Simulation summary

Calculations on ordered Hf0.5Zr0.5O2 [P-4m2] (uniaxial [100] strain of +2%) with PET-OMAD-S (machine-learned potential) yield an E(ε) − E(0) of 3.242 meV atom⁻¹ and a uniaxial stress (tension positive) of 4.764 GPa. With DFT (PBE), we obtain for AuSbTe2 [R3m] (biaxially strained by -1% in the (0001) plane) (remark: doubtful) an E(ε) − E(0) of 0.548 meV atom⁻¹. With PET-OMAD-S+D3(BJ) (machine-learned potential), we obtain for AlGaB2N4 [Cm] (+2.4% biaxial strain parallel to (001), zero out-of-plane strain) an E(ε) − E(0) of 16.65 meV atom⁻¹ and an average in-plane normal stress (+ tensile, − compressive) of 12.97 GPa. With MACE-MPA-0 (machine-learned potential), we obtain for CuNi [I41/amd] (biaxially strained by +2.25% in the (001) plane) an E(ε) − E(0) of 4.747 meV atom⁻¹ and an average in-plane normal stress (+ tensile, − compressive) of 2.814 GPa. With DFT (PBE), we obtain for GeSi2O6 [C222] (biaxially strained by -0.8% in the (001) plane) (remark: doubtful: it includes the strain energy of another functional's geometry) an E(ε) − E(0) of 2.955 meV atom⁻¹. Calculations on CdLi2SiS4 [I-4] (uniaxial [001] strain of -3%) with DFT (PBE) yield an E(ε) − E(0) of 1.636 meV atom⁻¹ and a uniaxial stress (tension positive) of -0.785 GPa. Calculations on Sr2CsAsCl2 [P-6m2] (under +1.5% shear between [0001] and [1-100]) with MACE-MPA-0 (machine-learned potential) yield an E(ε) − E(0) of 0.188 meV atom⁻¹ and a shear stress component of 0.113 GPa. With MACE-MPA-0 (machine-learned potential), we obtain for InCuO2 [P3m1] (biaxially strained by -0.75% in the (0001) plane) an E(ε) − E(0) of 0.998 meV atom⁻¹ and an average in-plane normal stress (+ tensile, − compressive) of -1.479 GPa. With MACE-MPA-0 (machine-learned potential), we obtain for ZnK4P2 [R-3m] (under +4.5% shear between [0001] and [1-100]) an E(ε) − E(0) of 1.217 meV atom⁻¹ and a shear stress component of 0.259 GPa. Calculations on ordered Sc0.6Al0.4N [R-3m] (biaxially strained by -1% in the (11-20) plane) with DFT (PBE) yield an E(ε) − E(0) of 3.312 meV atom⁻¹ and an average in-plane normal stress (+ tensile, − compressive) of -5.045 GPa. With PET-MAD-S 1.6 (machine-learned potential), we obtain for ZrHfBa2O6 [P4/mmm] (biaxially strained by -1.6% in the (110) plane) an E(ε) − E(0) of 7.867 meV atom⁻¹ and an average in-plane normal stress (+ tensile, − compressive) of -5.532 GPa. With PET-OMAD-S (machine-learned potential), we obtain for a sheet of TiZr2S6 (-2.4% uniaxial strain in its plane, at right angles to a shortest lattice vector) an E(ε) − E(0) of 4.766 meV atom⁻¹ and a uniaxial membrane stress (negative in compression) of -1.767 N/m.